Computed values

GGA-PBEsol run on Si(100)-(2×1), with one Cl on each dimer atom, band of the Si-Cl stretch of Cl bonded to Si (mixed with the motion of the slab's own bonds; the higher in wavenumber of 2 such; one mode per cell), 1.2 nm² cell (remark: not checked against measurements) finished: IR intensity per cell with the field normal to the surface = 94 km/mol
GGA-PBEsol run on (101)-oriented alpha-cristobalite SiO2 with 4.9 Q3 Si-OH surface sites per nm², band of the bend of CH bonded to two C and Ru (mixed with the skeletal bend at CH bonded to two C and Ru; the 5th highest in wavenumber of 5 such; 6 modes per cell) at the reacting site after the step O-H* + Ru(EtCp)(dmpd) → O-Ru(EtCp)* + Hdmpd (dmpd = 2,4-dimethylpentadienyl), cell area 1.6 nm² (remark: not checked against measurements; the product may have lower forms; rough, from few k-points) finished: IR band intensity per simulation cell (sum over both field directions parallel to the surface) = 210 km/mol
r2SCAN+rVV10 run on β-Si3N4(0001) covered with NH2 (6.0 nm⁻²) and NH (6.0 nm⁻²), band of the N-H stretch of weakly hydrogen-bonded NH bonded to two Si (one mode per cell) at the reacting site after the step N-H* + SiH2I2 → N-SiH2I* + HI, cell area 1.5 nm² (remark: not checked against measurements; the product may have lower forms) finished: IR intensity per cell with the field normal to the surface = 14 km/mol